DFT results

Crystal; Case; Theory; Remark; Result
bare Ru(0001); "surface Ru atom (bonded to 9 Ru, and to F of the adsorbate; level with the adsorbate-free surface's top heavy atom; one of 4 alike) beside intact adsorbed WF6, coverage 0.99 per nm²"; RPBE ΔSCF on r²SCAN+rVV10 geometries; its lab check passed, but had no case like this; "Ru 3d5/2 core-level binding energy (CLBE, Fermi-level reference, aligned to one measured peak) 279.78 eV; binding energy offset of the ruthenium 3d5/2 photoemission peak from the substrate's own peak -0.22 eV"
pristine RuAl(110); "surface Ru atom (bonded to 6 Al and 4 Ru, and to C of the adsorbate; 0.1 Å above the adsorbate-free surface's top heavy atom; one of 2 alike) beside intact adsorbed CH2, coverage 1.00 per nm²"; RPBE ΔSCF on r²SCAN+rVV10 geometries; "its lab check passed, but had no case like this; its calibration, in a metal, may not carry over"; Ru 3d5/2 core-level binding energy (CLBE, Fermi-level reference, aligned to one measured peak) 278.98 eV